Calculated properties

crystal	symmetry	case	functional	remark	result
cubic CdSc3N	Pm-3m	same cell size and shape as MgSc3N	DFT-HSE06	-	wavenumber of the lowest-lying optical phonon at the Brillouin zone centre (negative if imaginary) 135.1 cm-1
tetragonal Ti4ZrV3Ge4	I-42m	-	DFT-r2SCAN	-	transverse acoustic velocity vT in polycrystalline form 2.864 km s⁻¹; Debye temperature from elastic wave velocities 381.3 K
orthorhombic CClF3 (R-13)	Cmc21	external pressure of 4 GPa	HSE06+BSE	-	exciton binding energy (lowest direct state) 3.651 eV; optical gap (lowest bright exciton) 7.197 eV; refractive index at 589 nm including excitonic effects 1.595
hexagonal ScInCO	P63mc	-	DFT-r2SCAN	-	formation energy -1.29 eV per atom
delta′-Ti2N	I41/amd	-3% biaxial strain in the (100) plane	PBEsol+DMFT	-	largest paramagnetic-state d-shell local moment at long times 0.097 Bohr magnetons; maximum short-time (τ = 0) d-shell moment 1.568 Bohr magnetons; quasiparticle mass enhancement factor m*/mb 1.189
tetragonal thallium indium telluride	-	external pressure of 6 GPa	DFT-r2SCAN	without LO-TO splitting	maximum zone-center phonon frequency (no LO-TO splitting) 205 cm-1
orthorhombic BaSrLa2Pt8	Immm	-	DFT-PBEsol	-	mean density of states in a window of roughly ±0.4 eV centred on EF 0.653 states/eV per atom; VRH shear modulus G 25.33 GPa; E_VRH 70.01 GPa; Poisson's ratio (Hill) 0.382; speed of sound (longitudinal, polycrystalline) 3.293 km s⁻¹; transverse acoustic velocity vT in polycrystalline form 1.439 km s⁻¹
cubic Mn2CoSn	F-43m	-	DFT-PBEsol	doubtful	mean density of states in a window of roughly ±0.2 eV centred on EF 1.067 states/eV per atom; mean magnitude of the group velocity on the Fermi surface 1.026 10⁵ m/s; spin polarisation near the Fermi level 85.73 %; largest on-site spin moment 2.970 Bohr magnetons